Formula, Symmetry, Case, Method, Result
aluminum hafnium zirconium carbide Al4HfZrC5, Cm, "N atom occupying a C lattice site (N_{C}) (site 5 of 5), 1/15 substitution", PBE, average DOS within approximately ±0.4 eV of the Fermi level 0.131 states/eV per atom
G-phase Mn6Ni16Ge7, -, -, LDA, average DOS within approximately ±0.4 eV of the Fermi level 0.670 states/eV per atom; highest spin moment of any atom 3.437 μB